Simulation summary

compound	symmetry	system	experiment	method	result
cubic perovskite SrFeO$_{3}$	-	biaxial ε$_{∥}$ = -3%, (110) plane	unstrained SrFeO3 (perovskite, Pm-3m): density 5.488 g/cm³ (from unit-cell volume)	r2SCAN	density 5.932 g/cm³; mean distance to the nearest neighbour 2.028 Å; shortest distance from O to its first shell of neighbours 1.856 Å; longest distance from O to its first shell of neighbours 1.901 Å; strain normal to the (110) plane 1.590 %
CaAgIn$_{2}$	R3m	-	-	r²SCAN+SOC	density of states within about 0.2 eV of the Fermi level 0.348 states/eV per atom; mean Fermi velocity 8.025 10⁵ m/s